Crystal	System	Functional	Remark	Result
the reaction Ir(EtCp)(chd)* → Ir(cyclo[CH2CHCHCHCHCH])(EtCp)* + H* on Ir(211) precovered with 7.7 CO per nm²	1.82 nm² cell, chd: 1,3-cyclohexadiene	optB88-vdW//rev-vdW-DF2	the same calculation in rev-vdW-DF2 missed its lab check on clean surfaces' barriers; an adsorbate's ring lies on the surface, and has nearly left its metal	forward activation barrier from the adsorbed reactant 0.56 eV
uncovered (110) face of molybdenum	band of the torsion of CH3 bonded to three Mo (one mode per cell) at the reacting site after the step Pt(MeCp)Me3 → Pt(MeCp)Me2* + Me*, 1.1 nm² cell	GGA-PBEsol	not checked against measurements; other bonds also changed, which the equation doesn't show; the product may have lower forms	IR band intensity per simulation cell (electric field along the surface normal) 0.0 km/mol
threefold-coordinated Si atom with one dangling bond and three O neighbours, near the interface between SiO2 and Si(110)	4.3 Å into the amorphous SiO2 from interface 2, total charge 0, reaction: Si• + NH3 → Si-NH2 + H	r²SCAN+rVV10	one path at one site in one model; the bonds that change differ from those named; not checked against measurements	reverse energy barrier 0.25 eV
ZrO2 with the monoclinic P21/c structure, Pr acceptors on 12.5% of the cation sublattice, O-site vacancies (3.12%) providing charge compensation	stress-free, one quasi-random Zr28Pr4O62 cell	HSE06 hybrid DFT	not checked against measurements	mean electronic dielectric constant 4.41
Si vacancy near the interface of pseudomorphic Si on Si0.75Ge0.25(001)	7.6 Å into the Si0.75Ge0.25 from interface 1, at a site bonded to 1 Ge + 3 Si	HSE06 hybrid DFT	one site in one model; this method missed its lab check; includes rebonding	vertical charge transition level above the Si0.75Ge0.25 VBM (charge -1 → -2) 1.08 eV; structural relaxation energy after vertical charging, q = -1 to q = -2 0.28 eV; vertical charge transition level above the Si0.75Ge0.25 VBM (charge -2 → -1) 0.51 eV; structural relaxation energy after vertical charging, q = -2 to q = -1 0.30 eV; ΔQ between the relaxed geometries of charge states -1 and -2 8.0 amu^½ Å
hexagonal germanium(IV) oxide	aluminum–hydrogen complex (Al_Ge–H_i), charge +1, spin 1/2, about C1 symmetry, nucleus: Ge with 4 O at 1.73 to 1.75 Å, 4.02 Å from the atom with the most spin	PBEsol on HSE06 geometries	HSE06, which gave the structure, may spread the hole too far; the isotropic part lacks core polarization	⁷³Ge Fermi contact hyperfine interaction 5.17 MHz; b(⁷³Ge) (hyperfine tensor with A∥ = a + 2b) -0.11 MHz
diamond (carbon)	beryllium substitutional (Be_C), charge 0, spin 1, about Cs symmetry, nucleus: C with 3 C at 1.50 to 1.51 Å and 1 Be at 1.74 Å, with the most spin, mean of 2 alike	HSE06 hybrid DFT	-	¹³C Fermi contact term a 38.6 MHz; b(¹³C) (where A∥ = a + 2b) 22.2 MHz; atomic spin population (Voronoi partitioning) 0.361 electrons; integrated s spin density inside the atomic PAW sphere 0.018 electrons; p-orbital spin population in the atom's PAW sphere 0.241 electrons
interstitial molecular O2 in amorphous indium gallium oxide (In:Ga = 1:5)	charge -2, as a peroxide ion, with O bonded to Ga at 2.04 Å, In at 2.17 Å, and O bonded to Ga at 2.10 Å, Ga at 2.12 Å	r2SCAN meta-GGA	a learned potential made the glass	bond distance R_O–O 1.484 angstrom; highest harmonic vibrational frequency of the defect atoms (host fixed) 860 cm^-1; ⟨q_Bader⟩ of those O atoms -0.70 e